Formula; Symmetry; System; Functional; Remark; Result
La4Cu4O4SSe3; P4mm; Gd substituting for La (site 3 of 3), 1 in 8; r2SCAN; -; "theoretical widest gap near the Fermi level 1.899 eV; theoretical gap between filled and empty levels 1.899 eV"
Ba2Nb2O7; C2/m; -; r2SCAN; -; volume 20.4 Å³ per atom
L12 Pt3V; -; rhenium substitutional on platinum (Re_Pt), 1 in every 24 substituted; PBEsol; -; "density of states within about 0.4 eV of the Fermi level 1.013 states/eV per atom; spin polarisation near the Fermi level 57.28 %; net spin moment of the cell 8.968 μB; largest spin moment on one atom 1.400 μB"
Hf2Te6Ti; -; 2D sheet; rev-vdW-DF2; -; work function 4.91 eV
rhombohedral ordered Sn0.5GeSi1.5N4; R3m; -; HSE06; -; "theoretical widest gap near the Fermi level 3.820 eV; theoretical gap between filled and empty levels 3.820 eV"
Ir3Ni; P-6m2; -; MS-B86bl; -; theoretical band gap 0.00 eV
Hf5TaC2; P3m1; -; PET-MAD-S 1.6 (machine-learned potential); -; bulk modulus 128 GPa
Nb6Mo5Co; C2/m; -; r2SCAN-L; -; density of states within about 0.4 eV of the Fermi level 0.696 states/eV per atom
CoOsF6; R-3; (11-20) surface, 13.0 Å film; HISS; -; largest spin moment on one atom 2.745 μB
orthorhombic AlCNOTi4; Imm2; -; r2SCAN+rVV10; -; density of states within about 0.4 eV of the Fermi level 0.300 states/eV per atom
K2Ag2TiS4; C222; -; r2SCAN+rVV10; -; "theoretical widest gap near the Fermi level 1.823 eV; theoretical gap between filled and empty levels 1.823 eV"
BiFeAl2O6; R3; neutral O vacancy (3-fold site), 40-atom cell; r2SCAN; not the ground state; largest shift of a host atom 2.349 Å
rhombohedral Ga6Ge5La3Si; R3; -; BEEF-vdW; doubtful: it includes the strain energy of another functional's geometry; formation energy -0.40 eV per atom
rhombohedral F6RuTl; R-3; -; LC-ωPBE; -; "theoretical widest gap near the Fermi level 8.066 eV; theoretical gap between filled and empty levels 8.066 eV; largest spin moment on one atom 1.951 μB"
monoclinic ordered In0.4Ga0.4Al0.2N; Cm; -; r2SCAN; -; "lattice constant a 10.91 Å; lattice constant b 3.288 Å; lattice constant c 8.115 Å; β of the conventional cell 119.2 °"
ZrGa2-type Al2Ti; -; vanadium substitutional on aluminum (site 1 of 3), 1 in every 24 substituted; HSE06; -; "density of states within about 0.4 eV of the Fermi level 0.355 states/eV per atom; spin polarisation near the Fermi level -2.32 %; largest spin moment on one atom 2.095 μB"